DFT results

r2SCAN+rVV10 run on bare TiN(100), inhibitor layer of benzotriazole (bound by benzotriazole → C6H4N3* + ½ H2), 1.78 nm² cell (remark: this method missed its lab check on layers' densities and losses; its electronic state is in doubt) finished: number of molecules per unit area at saturation (until sites run out or further molecules gain over 1.3 eV less than the first) = 5.0 molecules per nm²
optB88-vdW//r2SCAN+rVV10 run on Mo(110), with half a layer of O in threefold hollows (2×1), inhibitor layer of (dimethylamino)trimethylsilane (bound by SiMe3(NMe2) → SiC3H9* + C2H6N*), 1.82 nm² cell (remark: r2SCAN+rVV10 missed its lab check on layers' densities and losses; sensitive to the site) finished: number of molecules per unit area at saturation (until sites run out or further molecules gain over 0.6 eV less than the first) = 1.1 molecules per nm²
RPBE//r2SCAN+rVV10 run on bare Cu(111), inhibitor layer of pinacolborane (bound by HBpin → BC6H12O2* + ½ H2), 1.48 nm² cell (remark: r2SCAN+rVV10 missed its lab check on layers' densities and losses) finished: number of molecules per unit area at saturation (until sites run out or further molecules gain over 0.5 eV less than the first) = 2.0 molecules per nm²
RPBE//r2SCAN+rVV10 run on bare (0001) face of ruthenium, inhibitor layer of butanoic acid (bound by nPrCOOH → C4H7O2* + ½ H2), 1.57 nm² of surface per supercell (remark: r2SCAN+rVV10 missed its lab check on layers' densities and losses) finished: number of molecules per unit area at saturation (until sites run out or further molecules gain over 1.3 eV less than the first) = 5.7 molecules per nm²
rev-vdW-DF2//r2SCAN+rVV10 run on amorphous HfO2 with 6.7 OH per nm², inhibitor layer of trimethoxy(phenyl)silane (bound by SiPh(OMe)3 + H* → SiC8H11O2* + CH4O), 1.19 nm² cell (remark: r2SCAN+rVV10 missed its lab check on layers' densities and losses; one patch of a glass that a learned potential made; sensitive to the site) finished: number of molecules per unit area at saturation (until sites run out or further molecules gain over 1.1 eV less than the first) = 2.5 molecules per nm²
ωB97M-V//r2SCAN+rVV10 run on methylated amorphous SiO2 with 2.8 × 10¹⁴ Si-CH3/cm² and 1.4 × 10¹⁴ OH/cm² (SiOCH model), inhibitor layer of (dimethylamino)dimethyl(octyl)silane (bound by SiMe2(nOct)(NMe2) + H* → SiC10H23* + C2H7N), 1.45 nm² of surface per supercell (remark: r2SCAN+rVV10 missed its lab check on layers' densities and losses; one more molecule would fit; one patch of a glass that a learned potential made; the slab may have a lower form) finished: number of molecules per unit area at saturation (until sites run out or further molecules gain over 0.6 eV less than the first) = 0.7 molecules per nm²
HSE06-D3(BJ)//r2SCAN+rVV10 run on amorphous Al2O3 with 7.2×10¹⁴ OH/cm², inhibitor layer of ethanol (bound by EtOH + OH* → C2H5O* + H2O), 1.11 nm² of surface per supercell (remark: r2SCAN+rVV10 missed its lab check on layers' densities and losses; one patch of a glass that a learned potential made; the slab has a lower form) finished: number of molecules per unit area at saturation (until sites run out or further molecules gain over 0.6 eV less than the first) = 5.4 molecules per nm²
RPBE//r2SCAN+rVV10 run on bare (110) face of tungsten, inhibitor layer of pinacolborane (bound by HBpin → BC6H12O2* + ½ H2), 1.48 nm² of surface per supercell (remark: r2SCAN+rVV10 missed its lab check on layers' densities and losses; this form may be reached only by further steps) finished: number of molecules per unit area at saturation (until sites run out or further molecules gain over 1.9 eV less than the first) = 2.0 molecules per nm²